Simulation summary

compound	space group	method	remark	result
monoclinic Al2GeI8	C2/m	r2SCAN meta-GGA	-	largest principal effective mass of holes 2.48 m₀; m*_DOS,h 3.31 m₀; splitting between the top two valence bands at the VBM 0.44 eV; smallest separation ΔE_min to the next band for near-edge hole states 0.11 eV
cubic LiHfCoSn	F-43m	r²SCAN+rVV10	-	largest principal effective mass of holes 1.25 m₀; splitting between the top two valence bands at the VBM 0.00 eV; minimum energy separation to the next conduction band for states near the CBM 1.09 eV; smallest separation ΔE_min to the next band for near-edge hole states 0.00 eV; electron Fermi surface complexity factor 6.4
GeTe3I2	R-3m	r2SCAN meta-GGA	-	largest principal effective mass of holes 6.22 m₀; splitting between the top two valence bands at the VBM 0.61 eV; minimum energy separation to the next conduction band for states near the CBM 0.25 eV; smallest separation ΔE_min to the next band for near-edge hole states 0.38 eV; average in-plane electron effective mass (r2SCAN) 0.19 m₀
orthorhombic InSCl	Pmmn	r²SCAN+rVV10	or more	largest principal effective mass of holes 50 m₀
trigonal Zn2AsPSe6	P31m	r2SCAN meta-GGA	-	largest principal effective mass of holes 1.66 m₀; splitting between the top two valence bands at the VBM 0.63 eV; minimum energy separation to the next conduction band for states near the CBM 0.71 eV; smallest separation ΔE_min to the next band for near-edge hole states 0.36 eV; r2SCAN hole effective mass averaged in the layer plane 0.44 m₀
orthorhombic Sr2ZrO4	Pbca	r2SCAN meta-GGA	-	largest principal effective mass of holes 12.56 m₀; splitting between the top two valence bands at the VBM 0.03 eV; minimum energy separation to the next conduction band for states near the CBM 0.00 eV; smallest separation ΔE_min to the next band for near-edge hole states 0.00 eV; magnitude of the exchange splitting of the conduction band edge 0.00 eV; magnitude of the exchange splitting of the valence band edge 0.00 eV
AgInP2Se6	R3	r²SCAN+rVV10	or more	largest principal effective mass of holes 50 m₀
trigonal AlGeSe	P-3m1	a calculation of effective masses (r²SCAN on HSE06+D3's structure, without spin-orbit coupling)	or more	largest principal effective mass of holes 50 m₀
monoclinic Bi2IBr	C2/m	r²SCAN+rVV10	-	largest principal effective mass of holes 4.15 m₀; splitting between the top two valence bands at the VBM 0.41 eV; minimum energy separation to the next conduction band for states near the CBM 0.43 eV; smallest separation ΔE_min to the next band for near-edge hole states 0.31 eV; heavier-carrier mean m* 0.65 m₀
trigonal lead bromide	P-3m1	r2SCAN meta-GGA	-	largest principal effective mass of holes 0.96 m₀; m*_DOS,h 1.47 m₀; splitting between the top two valence bands at the VBM 0.91 eV; smallest separation ΔE_min to the next band for near-edge hole states 0.81 eV
tetragonal sodium bismuth fluoride	I41/a	r2SCAN meta-GGA	-	largest principal effective mass of holes 5.95 m₀; splitting between the top two valence bands at the VBM 0.75 eV; minimum energy separation to the next conduction band for states near the CBM 0.72 eV; smallest separation ΔE_min to the next band for near-edge hole states 0.15 eV; heavier-carrier mean m* 4.46 m₀; ⟨m*⟩(heavier carrier)/⟨m*⟩(lighter carrier) 3.75
monoclinic HfZr2I2Br4	Cm	r2SCAN meta-GGA	-	largest principal effective mass of holes 18.2 m₀; splitting between the top two valence bands at the VBM 0.03 eV; minimum energy separation to the next conduction band for states near the CBM 0.09 eV; smallest separation ΔE_min to the next band for near-edge hole states 0.00 eV; r2SCAN mean effective mass m* of the heavier carrier type 0.68 m₀; electron–hole directional contrast (r2SCAN) 17.2